According to GFN1-xTB (tight binding), TiMoSSe3 in P3m1 (remark: doubtful: it relaxed to a cell whose proportions differ from the given one's by over 8%) has an average DOS within approximately ±0.4 eV of the Fermi level of 0.533 states/eV per atom.
According to optB88-vdW, a neutral Zr-on-Ti antisite in ZrTiN2 in R-3m (28-atom cell) has an average DOS within approximately ±0.4 eV of the Fermi level of 0.403 states/eV per atom.
According to rev-vdW-DF2, cubic Laves phase YIr₂ (remark: doubtful: the average over energy may be far from the value at the Fermi level itself, and can even change the other way) has an average DOS within approximately ±0.4 eV of the Fermi level of 0.756 states/eV per atom.
At the PBE+D3(BJ) level, the magnesium copper chloride Mg₃CuCl₈ in P2/m, No. 10 (remark: doubtful) shows an average DOS within approximately ±0.4 eV of the Fermi level of 0.259 states/eV per atom and a spin polarization near the Fermi level of -75.05 %.
At the r2SCAN level, a N_O center (next to 2 Ta and 1 W) in tungsten tantalum oxide WTaO₄ in P-42₁m, No. 113 (1 of 16 replaced) shows an average DOS within approximately ±0.4 eV of the Fermi level of 0.337 states/eV per atom.
According to r2SCAN, the Y-Au compound Y₃Au₄ in R-3, No. 148 has an average DOS within approximately ±0.4 eV of the Fermi level of 0.575 states/eV per atom.
According to LDA, Sb substituting for Se in MoReS3Se in P3m1 (under -3% of biaxial strain in the (0001) plane, 1 in 4) has an average DOS within approximately ±0.4 eV of the Fermi level of 0.221 states/eV per atom.
According to PBE, the cobalt magnesium oxide CoMg₄O₅ in Immm, No. 71 (remark: doubtful) has an average DOS within approximately ±0.4 eV of the Fermi level of 0.296 states/eV per atom and a spin polarization near the Fermi level of -81.16 %.
According to PBE, Au substituting for Rh in RhAl3 in P4/mmm (1 in 8) has an average DOS within approximately ±0.4 eV of the Fermi level of 0.406 states/eV per atom.
According to r2SCAN, an As_Si center (next to 2 Ni, 3 Si and 4 Ta) in tantalum nickel silicide Ta₃NiSi₄ in Pm, No. 6 (25% As substitution) has an average DOS within approximately ±0.4 eV of the Fermi level of 0.424 states/eV per atom.
At the r2SCAN level, a Re_Hf⁰ center in Hf-Re compound HfRe₂ in P6₃/mmc, No. 194 (36-site supercell) shows an average DOS within approximately ±0.4 eV of the Fermi level of 0.781 states/eV per atom.
According to r2SCAN, a Hg_Al center (site 4 of 5) in W-Mo-Al compound WMoAl₁₀ in P312, No. 149 (1 of 30 replaced) has an average DOS within approximately ±0.4 eV of the Fermi level of 0.185 states/eV per atom.